Calculated properties

Within HSE06-D3(BJ)//r2SCAN+rVV10, the reaction MoF6 → MoF5* + F* on hydroxyl-covered (-111) face of monoclinic-phase HfO2 with 2.3 singly coordinated and 2.3 bridging OH species per nm² (surface cell area 1.31 nm²) (remark: r2SCAN+rVV10 missed its lab check on barriers; a higher saddle may lie on the way; an unconfirmed saddle; other bonds change too) is found to have an E_TS − E(separated reactants) of -1.55 eV.

The reaction [C2H6N]* + Ru(acac)2(CO)2 → [C2H6N]Ru(acac)2(CO)* + CO (Ru(acac)2(CO)2 = bis(acetylacetonato)dicarbonylruthenium) at a full inhibitor layer of bis(dimethylamino)dimethylsilane (bound by SiMe2(NMe2)2 → SiC4H12N* + C2H6N*; 1.1 per nm²) on clean TiN(100) (surface cell area 1.78 nm²) was studied in r2SCAN+rVV10 (remark: not checked against measurements; a structure isn't fully relaxed; from a constrained structure, not a true saddle; the true top may be higher), where its E_TS − E(separated reactants) equals 1.28 eV and its E_a from the adsorbed state equals 2.33 eV.

Within r2SCAN+rVV10, the reaction HfCpCl3 → Hf(C5H5)Cl2* + Cl* (HfCpCl3 = trichloro(cyclopentadienyl)hafnium) at a full inhibitor layer of butanethiol (bound by BuSH → C4H9S* + ½ H2; 6.1 per nm²) on bare W(110) surface (surface cell area 1.48 nm²) (remark: not checked against measurements; from a constrained structure, not a true saddle; its electronic state is in doubt) is found to have an E_TS − E(separated reactants) of 5.02 eV and an E_a from the adsorbed state of 5.34 eV.